We ran DFT-r2SCAN on Co3In2O8 (No. 12) and found that its volume per atom is 10.4 A^3/atom.
We ran DFT-r2SCAN on LaFeSi (No. 129) and found that its volume per atom is 20.1 A^3/atom.
When ordered Ba0.5Sr0.5Se0.75Te0.25 (No. 139) is calculated with DFT-HSE06, the volume per atom is 35.7 A^3/atom.
We ran rVV10 on Hf3S2Se3Te (No. 8) and found that its volume per atom is 26.0 A^3/atom.
We ran PET-MAD-S 1.6 (machine-learned potential) on LiPoO2Br (No. 11) and found that its volume per atom is 18.7 A^3/atom.
We ran BEEF-vdW on VMoSiGe3 (No. 8) and found that its volume per atom is 14.7 A^3/atom.
We ran PET-OMat-S (machine-learned potential) on double half-Heusler Ti2Ni2InSb and found that its volume per atom is 17.5 A^3/atom.
When RuAl2 (Fddd) is calculated with DFT-PBEsol, the volume per atom is 13.8 A^3/atom.